Q: What does r2SCAN meta-GGA give for AgAl2Ti in P-6m2?
A: The N(E) within ~0.2 eV of E_F is 0.446 states/eV per atom, the Fermi velocity averaged over the Fermi surface is 3.981 10⁵ m/s, the G_H is 66.76 GPa, the E_VRH is 167.6 GPa, the elastic constant C11 is 190.1 GPa and the elastic constant C12 is 73.41 GPa.

Q: What does DFT-LDA give for O3-NaO2Ti in R-3m?
A: The N(E) within ~0.2 eV of E_F is 0.464 states/eV per atom and the Fermi velocity averaged over the Fermi surface is 3.356 10⁵ m/s.

Q: What does DFT (PBEsol) give for N4NbZr3 in P-6m2?
A: The N(E) within ~0.2 eV of E_F is 0.380 states/eV per atom.

Q: What does LDA (VWN) give for Na in Im-3m (at 4 GPa)?
A: The N(E) within ~0.2 eV of E_F is 0.387 states/eV per atom, the Fermi velocity averaged over the Fermi surface is 11.44 10⁵ m/s, the Drude plasma energy ħω_p averaged over directions is 6.926 eV and the direction-averaged resistivity scaling figure of merit (ρ_0λ) is 11.40 10⁻¹⁶ Ω m².
Experimentally, Na (bcc, Im-3m) at ambient pressure has a plasma energy of 5.71 eV (optical).